Simulation summary

ZrMoCN (space group R3m, #160); SCAN; electronic DOS in a window of about ±0.2 eV centered on the Fermi energy 0.368 states/eV per atom; mean Fermi velocity ⟨vF⟩ 5.046 10⁵ m/s
Ba2ZrTiO6 (space group P4/mmm), started as P4/mmm; SevenNet-l3i5+D3(BJ) (machine-learned potential); E_f -3.24 eV per atom